Task: estimate the HSE06 hybrid DFT result for oxygen-site tellurium (Te_O) in beta-gallium(III) oxide (ground-state structure at each charge state q) (remark: it may have changed its form; not checked against measurements).
Answer: formation energy at -2% (001) biaxial strain relative to the unstrained crystal, charge state +2, Fermi level at the valence band maximum 298 meV

Q: What does HSE06 hybrid DFT give for the chlorine-oxygen pair (Cl_C–O_i) in 4H-silicon carbide (ground-state structure at each charge state q) (remark: it may have changed its form; not checked against measurements)?
A: The formation energy at -2% (001) biaxial strain relative to the unstrained crystal, charge state +1, Fermi level at the valence band maximum is 858 meV and the formation energy at +2% (001) biaxial strain relative to the unstrained crystal, charge state +1, Fermi level at the valence band maximum is -841 meV.